{"compound": "α-cristobalite SiO2(101) surface with a coverage of 4.9 F/nm²", "system": "etch step (*O)3SiF + COF2(g) → (*O)2SiF2 + *OCOF (COF2 breaking the Si-O back bond), cell area 1.63 nm²", "method": "transition-state theory on rev-vdW-DF2//r2SCAN+rVV10", "remark": "r2SCAN+rVV10 missed its lab check on barriers", "log10 of the reaction rate per free site in s⁻¹ from the gas phase at 1 Torr and 25 °C": -26.1, "log10 of the reaction rate per free site in s⁻¹ from the gas phase at 1 Torr and 250 °C": -14.6, "log10 of the reaction rate per free site in s⁻¹ from the gas phase at 1 Torr and 600 °C": -8.2, "log10 of the elementary-step rate constant in s⁻¹ from the adsorbed state at T = 25 °C": -19.1, "log10 of the elementary-step rate constant in s⁻¹ from the adsorbed state at T = 250 °C": -6.4, "log10 of the elementary-step rate constant in s⁻¹ from the adsorbed state at T = 600 °C": 0.4}
{"compound": "(2×1) Si(100) with F on every dimer atom, one each", "system": "etch step F2(g) → F (on a further Si) + F (on its neighbour Ge and a further Si), with the surface's Ge-Si parted (the first reaction of F2 near the Si-Ge back bond of (*Ge)(*Si)SiF2; once the site has reacted with 1 F2; Ge in place of one of the site's Si neighbours), 1.18 nm² supercell", "method": "transition-state theory on r2SCAN+rVV10", "remark": "this method missed its lab check on barriers; another bond may react more easily; the saddle may be that of another motion", "log10 of the reaction rate per free site (s⁻¹) from the gas at 1 Torr and 250 °C": 4.6, "log10 of the reaction rate per free site (s⁻¹) from the gas at 1 Torr and 600 °C": 4.4}
{"compound": "Si0.5Ge0.5(100)-(2×1):H (one H per dimer atom)", "system": "etch step (*Ge)(*GeH)(*Si)SiH + HCl(g) → (*GeH)(*Si)SiHCl + *GeH (HCl breaking the Si-Ge back bond), central Si, starting bonds to H/Si/Ge/Ge = 1.49/2.36/2.40/2.45 Å, dissociation of the 2.40 Å bond, 1.22 nm² per cell", "method": "transition-state theory on r2SCAN+rVV10", "remark": "this method missed its lab check on barriers; a lower path may exist; one random arrangement of the alloy", "log10 of the reaction rate per free site in s⁻¹ from the gas phase at 1 Torr and 25 °C": -16.1, "log10 of the reaction rate per free site in s⁻¹ from the gas phase at 1 Torr and 250 °C": -7.8, "log10 of the reaction rate per free site in s⁻¹ from the gas phase at 1 Torr and 600 °C": -3.3, "log10 of the elementary-step rate constant in s⁻¹ from the adsorbed state at T = 25 °C": -10.0, "log10 of the elementary-step rate constant in s⁻¹ from the adsorbed state at T = 250 °C": -0.6}